First-principles data

Sc2Te3 [Immm]
functional: HSE06
theoretical band gap: 0.58 eV

Ni6ZnSb [P-6m2]
functional: r2SCAN
mean Bader basin volume (Ni): 11.3 Å³
mean Bader basin volume (Zn): 11.1 Å³
mean Bader basin volume (Sb): 15.8 Å³